A free-standing 2D crystal of HfSnSe4 was studied in GGA-PBEsol, where its work function equals 5.78 eV.

Within GGA-PBEsol, wurtzite BP (P63mc) (at 2.5 GPa) is found to have a static dielectric constant of 9.4. As measured, BP (phase not stated) at ambient pressure has a static permittivity of 11 (zero frequency).